First-principles data

formula; space group; case; theory; remark; result
(110) MgSc4Al5 surface; P4/mmm; thickness t = 4.5 Å; DFT-HSE06; doubtful: it includes the strain energy of another functional's geometry; surface energy γ 1.12 J/m^2
Ca2Cu4ZnSi3; P-4m2; neutral Si vacancy (V_Si) (4-fold site), supercell size: 30 atoms, reference: pure elements; DFT-r2SCAN; -; defect formation enthalpy ΔH_f 1.88 eV
stannite Cu2CdSiTe4; I-42m; Cr substituting for Cu, 1 in 8; DFT-HSE06; -; "calculated largest energy gap near the Fermi level 0.846 eV; calculated gap between the highest occupied and lowest unoccupied levels 0.846 eV; net spin magnetic moment per cell 5 μB; largest atomic spin magnetic moment 4.195 μB"
Ti4Pt4Ge3Si; R3m; neutral Ge vacancy (V_Ge) (site 3 of 3), 36-atom host supercell; DFT-PBEsol; doubtful; calculated largest energy gap near the Fermi level 0.298 eV